{"formula": "zinc tin trioxide", "sg": "R32", "case": "neutral F at an interstitial site, 40 atoms per supercell, pure elements as reference", "xc": "r2SCAN meta-GGA", "E_f [eV]": 0.94}
{"formula": "NiAg2Al3", "sg": "P-6m2", "case": "neutral Ni vacancy, 24-atom cell, from the pure elements", "xc": "PET-OMat-S (machine-learned potential)", "E_f [eV]": 1.16}
{"formula": "Bi2FeZr6", "sg": "P31m", "case": "neutral Zr vacancy (14-fold site), 27 atoms per supercell, pure elements as reference", "xc": "HSE06 hybrid DFT", "remark": "doubtful: it includes the strain energy of another functional's geometry", "E_f [eV]": 2.90}
{"formula": "InGa7P5As3", "sg": "Pm", "case": "neutral O interstitial, 32-atom cell, from the pure elements", "xc": "DFT (PBEsol)", "E_f [eV]": -1.23}
{"formula": "CdSn6ZnO8", "sg": "Pm", "case": "neutral Sn vacancy (site 6 of 6), 32-atom cell, from the pure elements", "xc": "OFR2", "remark": "doubtful: it includes the strain energy of another functional's geometry", "E_f [eV]": 1.90}
{"formula": "PtY3Mg3Si2", "sg": "P-62m", "case": "neutral antisite Pt on the Mg sublattice, 27 atoms per supercell, pure elements as reference", "xc": "rev-vdW-DF2", "remark": "doubtful: it includes the strain energy of another functional's geometry", "E_f [eV]": -0.76}
{"formula": "BiPd9V2", "sg": "P4/mmm", "case": "neutral antisite Bi on the vanadium sublattice, 24 atoms per supercell, pure elements as reference", "xc": "r2SCAN meta-GGA", "remark": "doubtful: it includes the strain energy of another functional's geometry", "E_f [eV]": 0.54}
{"formula": "Ag2CaGeSi", "sg": "I4mm", "case": "neutral Si vacancy, 25 atoms per supercell, pure elements as reference", "xc": "r2SCAN+SOC", "E_f [eV]": 1.17}
{"formula": "Ga5Cu6Sc3", "sg": "C2/m", "case": "neutral Cu vacancy (next to 5 Cu, 4 Ga and 2 Sc), 28 atoms per supercell, pure elements as reference", "xc": "HSE06 hybrid DFT", "remark": "doubtful: it includes the strain energy of another functional's geometry", "E_f [eV]": 1.05}
{"formula": "Mo3WS4Te4", "sg": "P-6m2", "case": "neutral S vacancy (next to 3 W), 48 atoms per supercell, pure elements as reference", "xc": "HSE06 hybrid DFT", "remark": "doubtful: it includes the strain energy of another functional's geometry", "E_f [eV]": 3.98}
{"formula": "GaIn7Te2Se6", "sg": "P3m1", "case": "neutral antisite Ga on the Se sublattice (site 6 of 6), 48 atoms per supercell, pure elements as reference", "xc": "rVV10", "E_f [eV]": 2.52}
{"formula": "HfZrMoRh", "sg": "F-43m", "case": "neutral Rh-on-Zr antisite, 32-atom cell, from the pure elements", "xc": "r2SCAN+SOC", "E_f [eV]": 0.84}
{"formula": "Zn4HgS4Se", "sg": "Cm", "case": "neutral Zn vacancy (site 4 of 4), 30 atoms per supercell, pure elements as reference", "xc": "HSE06 hybrid DFT", "remark": "doubtful: it includes the strain energy of another functional's geometry", "E_f [eV]": 5.17}
{"formula": "In4ClI3", "sg": "Cmmm", "case": "neutral In vacancy (next to 2 Cl and 4 I), 32-atom cell, from the pure elements", "xc": "vdW-DF-cx", "remark": "doubtful: the cell's symmetry or starting geometry may have kept it from a lower structure", "E_f [eV]": 0.81}
{"formula": "Ga3In4Sb7", "sg": "R3", "case": "neutral Sb interstitial, 28 atoms per supercell, pure elements as reference", "xc": "r2SCAN meta-GGA", "remark": "doubtful", "E_f [eV]": 3.30}
{"formula": "Al2InPd8", "sg": "P-1", "case": "neutral Al vacancy, 33 atoms per supercell, pure elements as reference", "xc": "DFT (PBEsol)", "E_f [eV]": 3.43}
{"formula": "CuZr2Hf", "sg": "P4/mmm", "case": "neutral antisite Zr on the Cu sublattice, 32 atoms per supercell, pure elements as reference", "xc": "DFT (PBEsol)", "E_f [eV]": 1.65}
{"formula": "Ga9AgY2", "sg": "P4/mmm", "case": "neutral H at an interstitial site, 24 atoms per supercell, pure elements as reference", "xc": "DFT-LDA", "remark": "doubtful: it includes the strain energy of another functional's geometry", "E_f [eV]": 0.02}
{"formula": "InCu4Sr2Ge3", "sg": "P-4m2", "case": "neutral Cu vacancy (site 1 of 3), 30 atoms per supercell, pure elements as reference", "xc": "OFR2", "remark": "doubtful: it includes the strain energy of another functional's geometry", "E_f [eV]": 0.92}
{"formula": "AlGa4In3N8", "sg": "R3m", "case": "neutral In interstitial, 48 atoms per supercell, pure elements as reference", "xc": "DFT (PBEsol)", "E_f [eV]": 5.04}
{"formula": "PdBaGe2", "sg": "R-3m", "case": "neutral Ge vacancy, 52 atoms per supercell, pure elements as reference", "xc": "DFT (PBEsol)", "E_f [eV]": 1.45}
{"formula": "HgCd6S5Se2", "sg": "R3m", "case": "neutral S vacancy (site 3 of 5), 42 atoms per supercell, pure elements as reference", "xc": "r2SCAN+SOC", "remark": "doubtful: it includes the strain energy of another functional's geometry", "E_f [eV]": 3.15}
{"formula": "RhRuSr2O6", "sg": "R-3", "case": "neutral H at an interstitial site, 30 atoms per supercell, pure elements as reference", "xc": "r2SCAN meta-GGA", "E_f [eV]": 0.19}
{"formula": "MnPd14Ag", "sg": "P4/mmm", "case": "neutral B interstitial, 32-atom cell, from the pure elements", "xc": "PET-OMat-S (machine-learned potential)", "E_f [eV]": -1.21}
{"formula": "VZr6Sb2", "sg": "P31m", "case": "neutral Zr vacancy (11-fold site), 27 atoms per supercell, pure elements as reference", "xc": "r2SCAN meta-GGA", "E_f [eV]": 2.82}
{"formula": "CuBaSi", "sg": "P213", "case": "neutral antisite Si on the Cu sublattice, 24 atoms per supercell, pure elements as reference", "xc": "r2SCAN+SOC", "remark": "doubtful: it includes the strain energy of another functional's geometry", "E_f [eV]": -0.15}
{"formula": "AuScBaSe3", "sg": "P21/m", "case": "neutral antisite Au on the Sc sublattice, 24 atoms per supercell, pure elements as reference", "xc": "DFT (PBEsol)", "E_f [eV]": 5.62}
{"formula": "Ga2Ag7Mg3", "sg": "I4/mmm", "case": "neutral Ga vacancy, 24 atoms per supercell, pure elements as reference", "xc": "SevenNet-0 (machine-learned potential)", "remark": "doubtful: it relaxed to a cell whose proportions differ from the given one's by over 8%", "E_f [eV]": 0.85}
{"formula": "NiFe7B4", "sg": "Amm2", "case": "neutral Fe vacancy (site 1 of 5), 36 atoms per supercell, pure elements as reference", "xc": "r2SCAN+rVV10", "remark": "doubtful: it includes the strain energy of another functional's geometry", "E_f [eV]": 2.05}
{"formula": "GaIn6", "sg": "C2/m", "case": "neutral H at an interstitial site, supercell of 28 atoms, under indium-rich conditions", "xc": "MACE-MPA-0 (machine-learned potential)", "remark": "doubtful: it relaxed to a cell whose proportions differ from the given one's by over 8%", "E_f [eV]": 0.60}
{"formula": "GaPtV", "sg": "I4mm", "case": "neutral antisite Pt on the Ga sublattice, 27 atoms per supercell, pure elements as reference", "xc": "HSE06 hybrid DFT", "remark": "doubtful: it includes the strain energy of another functional's geometry", "E_f [eV]": -0.82}
{"formula": "ZnPd2CoSc4", "sg": "R-3m", "case": "neutral Co vacancy, 32 atoms per supercell, pure elements as reference", "xc": "DFT (PBEsol)", "E_f [eV]": 1.07}